First-principles data

Formula	Case	Functional	Remark	Result
unsupported (100) nanosheet comprising 6 cationic layers of antipolar Pbca-Hf0.5Zr0.5O2	orientation referred to a 10.0 Å × 5.2 Å × 5.1 Å cell, cation planes alternately Hf and Zr, peroxide formed by adding 1 O per 27 Å² to each face	r²SCAN+rVV10	not checked against measurements; the bare film is only metastable	adsorption energy per O atom as peroxide, relative to the bare film and O2 (negative if favorable) 0.029 eV; ΔIP vs. bare film (bulk VBM reference, mean of both surfaces) -0.01 eV
unsupported (010) nanosheet comprising 6 cationic layers of antipolar Pbca-ZrO2	Miller indices referred to a 10.1 × 5.3 × 5.1 Å cell, NH substituted for O, 2 per 51 Å² surface cell on each side	one-shot HSE06 on r²SCAN+rVV10 orbitals and geometries	not checked against measurements; the bare film is only metastable	ΔE per O → NH substitution vs. the bare slab (NH3 in, H2O out, negative if favorable) 0.890 eV